DFT results

Compound  Space group  System  Functional  Remark  Result
V2AlC  P63/mmc, No. 194  cleavage on the (0001) plane, MAX phase, V/Al cleavage between layers spaced 2.15 Å apart  r2SCAN  r2SCAN probably overstates the clean faces' magnetism  normal traction T_n at rigid opening δ = 1.05 Å 28.3 GPa; normal traction T_n at rigid opening δ = 1.4 Å 20.7 GPa; normal traction T_n at rigid opening δ = 1.9 Å 12.0 GPa; normal traction T_n at rigid opening δ = 2.6 Å 3.39 GPa; normal traction T_n at rigid opening δ = 3.6 Å 0.79 GPa
amorphous Ga-Zn oxide (Ga:Zn = 5:1)  -  O atom (bonded to 2 Ga and 1 Zn; 2.84 Å from the defect) at an O vacancy holding two H (charge 0; as two H on metals; the missing O was bonded to 3 Ga; nearest metals Ga at 1.8 Å, Ga at 2.1 Å, Ga at 2.2 Å, Ga at 3.1 Å and Zn at 3.4 Å)  HSE06 on r2SCAN geometries  such values missed their lab check; a learned potential made the glass  ¹⁷O quadrupolar coupling constant C_Q 4.69 MHz
surface obtained by adding 8.4 Cl atoms per nm² to the bare (100) face of TiN  -  recoil ejection of TiCl from the surface, T = 0 K, supercell area 0.71 nm², outward normal recoil of the whole TiCl species, with its Ti atom 2.21 Å deeper than the topmost atom and 5 Ti–N bonds to the surface  r2SCAN  not checked against measurements  ΔE for removal of neutral TiCl to infinity (all atoms frozen) 7.90 eV
amorphous oxide of In and Ga in the atomic ratio 1:2  -  O atom (neighbours Ga at 1.90 Å (which has 4 O), Ga at 2.02 Å (5 O), In at 2.04 Å (4 O); 3.97 Å from the defect) at an O vacancy (charge +2; the missing O was bonded to 3 Ga; nearest metals Ga at 2.1 Å, Ga at 2.4 Å, Ga at 2.5 Å, In at 3.2 Å and Ga at 3.3 Å), spectrum broadened by 1 eV, photon energies calibrated using the experimental ZnO peak  LAK with a full core hole on r2SCAN geometries  not checked against measurements; a learned potential made the glass  O K-edge absorption intensity at the top of peak 1 of 4 (as a cross section) 1.13 Mb; absolute height of the 2nd of 4 peaks in the oxygen K-edge absorption spectrum 0.70 Mb; maximum cross-section of the 3rd of 4 peaks in the O K-edge absorption spectrum 0.54 Mb; O K-edge XAS intensity at the top of peak 4 of 4 (as a cross section) 0.41 Mb
aqueous cleavage of the Ti-N bond of Ti(NH2)3-NHTi(NH2)3 (a cluster model of a nitrogen-rich nitride of Ti) by HF with H3O⁺  -  via initial addition of the incoming ligand to the metal, 1 M etchant as a preformed complex, 3 added explicit waters  ωB97M-V/SMD//B3LYP-D4  this method missed its lab check; the metal has fewer neighbors than in many solids, so may react far more easily than its film; the metal may hold too few waters; ωB97M-V's barriers on metals are below measured ones; forms with a further bridge, which can be much lower, were left out  Gibbs free energy barrier at 25 °C (largest rise from the reactants or any preceding minimum) 50.0 kJ mol⁻¹; log10 of the pseudo-first-order Eyring rate constant per bond in s⁻¹ at 25 °C and 1 mol/L preassociated etchant 4.0
wurtzite BeO containing 25 at.% zinc relative to total cations  -  fully relaxed, single Be36Zn12O48 SQS  LDA  the same calculation in HSE06 missed its lab check  calculated band gap (counting any defect levels) 4.13 eV
α-cristobalite SiO2(101) with 4.9 single silanols per nm²  -  band of the Mo-O stretch of O bonded to Mo (one mode per cell) at the reacting site before the step O-MoOCl3* + NH3 → O-MoOCl2(NH2)* + HCl (earlier: MoOCl4 binds at O-H and loses Cl as HCl), 1.6 nm² cell  r2SCAN+rVV10  -  average bond length for the stretching mode 1.652 angstrom; Cartesian force constant of the bonded pair projected onto the bond axis 55.6 eV/Å²
zinc interstitial in amorphous Nb2O5  -  midgap Fermi level  HSE06 on r2SCAN geometries  not checked against measurements; a learned potential made the glass  equilibrium charge state 2 e
adsorbate-free rutile-type TiO2(110)  -  ordered monolayer of the phosphonic acid C4H11O3P (R-PO(OH)2 → RPO3H* + H*, R = butyl, H* on a surface anion), 1-molecule cell, 2.61 molecules/nm²  BEEF-vdW on rev-vdW-DF2 geometries  this kind of calculation missed its lab check; sensitive to the slab's thickness; such changes were mostly too negative  coating-induced work function change Δφ from the vacuum level shift under flat-band conditions -1.12 eV
cubic Y2O3  -  defect pair of an O monovacancy and a Si-on-Y substitution, charge +3, C1 symmetry, local vibrational mode: the 4th highest of 4, mainly a stretch of O-Si  r2SCAN  -  modal KE fraction (O neighbour, 1.68 Å from defect Si) 0.44; kinetic energy distribution (KED) fraction for the more strongly contributing of 2 O atoms located 1.67 Å from the defect Si 0.21; fractional contribution to the mode's kinetic energy from the smaller contributor of 2 oxygen atoms 1.67 Å from the defect's silicon 0.16; fraction of the mode's kinetic energy localized on the defect's Si atom 0.12; modal KE fraction (O neighbour, 1.69 Å from defect Si) 0.03
activated complex through which CH4 oxidatively adds to CoCl2 in the gas phase to yield CoH(CH3)Cl2  -  doublet PES  ωB97X-D3(BJ)  -  r(C–H) for the bond being broken 2.33 angstrom; Mayer bond index of the breaking C···H bond 0.03; d(Co–C) of the forming bond 1.92 angstrom; Mayer's bond order for the nascent cobalt-carbon bond 0.95; d(Co–H) of the forming bond 1.41 angstrom; Mayer's bond order for the nascent cobalt-hydrogen bond 0.88
amorphous In-Zn oxide (In:Zn = 1:5)  -  O atom (bonded to 1 In and 3 Zn; 2.99 Å from the defect) at an O vacancy holding one H (charge -1; as H on metal; the missing O was bonded to 1 In and 3 Zn; nearest metals Zn at 1.7 Å, Zn at 1.9 Å, In at 2.1 Å, Zn at 2.6 Å and Zn at 2.9 Å)  HSE06 on r2SCAN geometries  such values missed their lab check; a learned potential made the glass; it may ionize in a larger cell; metals trap two of the electrons, and in HSE06 such forms are almost never as stable as charge +1  ¹⁷O quadrupolar coupling constant C_Q 2.87 MHz
Nb2N  P-31m, No. 162  vacancy-mediated migration of Mn, substitutional on the Nb site, paired with a Nb vacancy, chemical potentials limited by the elemental phases or spontaneous vacancy formation, competing compounds neglected  optB86b-vdW on r2SCAN geometries  the same calculation in r2SCAN missed its lab check; diffusion in real samples may be far faster  activation energy for diffusion including vacancy formation in the niobium-rich limit 5.43 eV; activation energy for diffusion including vacancy formation in the nitrogen-rich limit 3.85 eV
cluster of 3 Zn atoms on the clean β-Si3N4(0001) surface  -  prior to any reaction with the substrate  rev-vdW-DF2  the same calculation in r2SCAN+rVV10 missed its lab check; the surface is metastable, as it has a lower form  total energy difference, heaped or upright configuration minus flat-lying configuration 1.98 eV
gas-phase dissociation In(OH)(Me-amd)2⁺ → In(Me-amd)2 + OH⁺  -  Me-amd: N,N'-dimethylacetamidinato  ωB97M-V//ωB97X-D3(BJ)  not checked against measurements  energy of dissociation at 0 K 9.91 eV
reaction Ni(Me-amd)2* + H* → Ni(Me-amd)* + HMe-amd* on Ni/Si-terminated NiSi(010) (axes b < a < c)  -  HMe-amd: N,N'-dimethylacetamidine, Me-amd: N,N'-dimethylacetamidinate  harmonic transition-state theory on r2SCAN+rVV10//rev-vdW-DF2  the same calculation in rev-vdW-DF2 missed its lab check on barriers; the surface itself rearranges; only an estimate, as no saddle converged  log₁₀(k_1/s⁻¹), forward step, per site with θ = 1 for each adsorbed reactant, T = 200 °C 3.6; log₁₀(k_1/s⁻¹), forward step, per site with θ = 1 for each adsorbed reactant, T = 300 °C 5.3; log₁₀(k_1/s⁻¹), forward step, per site with θ = 1 for each adsorbed reactant, T = 400 °C 6.5; log10 of the reverse rate constant in s⁻¹ at 300 °C, per site at unit coverages 0.1